Simulation summary

We ran LDA on α-Ti and found that its mean Fermi speed is 2.422 10⁵ m/s.